Calculated properties

Nb2Rh2TlSb (I-42d)
functional: HSE06
enthalpy of formation: -0.51 eV atom⁻¹

In3AlNAs3 (P3m1)
functional: PBEsol
enthalpy of formation: -0.05 eV atom⁻¹

Ca₃BaSe₄ (I4/mmm)
functional: r2SCAN
enthalpy of formation: -2.26 eV atom⁻¹

PdSrTe (I4₁md)
functional: PBEsol
enthalpy of formation: -1.12 eV atom⁻¹

Ag12Al5In (P-62m)
functional: GAM
enthalpy of formation: 0.04 eV atom⁻¹

PtSbS (P213)
functional: HSE06
enthalpy of formation: -0.48 eV atom⁻¹

Ga₂ZnCuAu₄ (P4/mmm)
functional: HSE06
remark: doubtful: it includes the strain energy of another functional's geometry
enthalpy of formation: -0.15 eV atom⁻¹

ZnLiGe (P6₃/mmc)
functional: OFR2
enthalpy of formation: -0.19 eV atom⁻¹

InAl2Ga2Sb5 (Cc)
functional: PET-OMat-S (machine-learned potential)
enthalpy of formation: -0.13 eV atom⁻¹

Ag8Al3Ga3 (Pm), Pm order with 58% unlike pairs
functional: PET-OMat-S (machine-learned potential)
enthalpy of formation: -0.03 eV atom⁻¹

Al3B2N3As2 (R3m)
functional: r2SCAN
enthalpy of formation: -0.52 eV atom⁻¹

Cd₁₀Au₃AgMg₂ (Cm)
functional: PET-MAD-S 1.6 (machine-learned potential)
enthalpy of formation: -0.17 eV atom⁻¹

NiCu₂Co₂ (P1̄), P-1 order with 50% unlike pairs
functional: HSE06
remark: doubtful: it includes the strain energy of another functional's geometry
enthalpy of formation: 0.03 eV atom⁻¹

Al₂Au₂CaSr (P3̄m1)
functional: PET-OMat-S (machine-learned potential)
enthalpy of formation: -0.63 eV atom⁻¹

Sc5Pt4Sn (P4/mmm)
functional: vdW-DF
remark: doubtful: it includes the strain energy of another functional's geometry
enthalpy of formation: -1.13 eV atom⁻¹

SnHf₄S₅Se₅ (P3m1)
functional: r2SCAN+rVV10+SOC
remark: doubtful: it includes the strain energy of another functional's geometry
enthalpy of formation: -1.46 eV atom⁻¹

Ag3Ni (P4/mmm)
functional: MS-B86bl
enthalpy of formation: 0.16 eV atom⁻¹

LaNiGa3 (I4mm)
functional: PET-OMat-S (machine-learned potential)
enthalpy of formation: -0.63 eV atom⁻¹

BaLaO₂Br (I4mm)
functional: PBEsol+D3
remark: doubtful: it includes the strain energy of another functional's geometry
enthalpy of formation: -2.99 eV atom⁻¹

BiGa₂Ag₃Se₆ (C2/m)
functional: PET-OMAD-S (machine-learned potential)
enthalpy of formation: -0.26 eV atom⁻¹

C₃₄H₂₄O₂ (C2/c)
functional: HSE06+D3(BJ)
enthalpy of formation: -0.03 eV atom⁻¹

CdK₂GeSe₃S (Cmc2₁)
functional: HSE06
enthalpy of formation: -0.91 eV atom⁻¹

InAg (Pm3̄m)
functional: PET-OMAD-S (machine-learned potential)
enthalpy of formation: 0.04 eV atom⁻¹

Ni₅In (P6̄2m)
functional: MS-B86bl
remark: doubtful: it includes the strain energy of another functional's geometry
enthalpy of formation: 0.02 eV atom⁻¹